DFT results

transition-state theory on r²SCAN+rVV10 gives Mo(CO)6 adsorbed on a full inhibitor layer of acetic acid (bound by AcOH → C2H3O* + O* + ½ H2; 3.9 per nm²) on bare Mo(110) (1.54 nm² cell, gas at 10 Pa) (remark: not checked against measurements; with estimated vibrations) a log10 of the equilibrium fractional coverage by the intact molecule at 250 °C, ignoring reactions of -7.8. transition-state theory on r²SCAN+rVV10 gives tris(tert-butoxy)(hydroxy)silane adsorbed on a full inhibitor layer of butanethiol (bound by BuSH → C4H9S* + ½ H2; 6.1 per nm²) on clean copper (111) surface (lateral cell area 1.48 nm², under 10 Pa of gas) (remark: not checked against measurements; with estimated vibrations) a log10 of the equilibrium fractional coverage by the intact molecule at 250 °C, ignoring reactions of -11.1.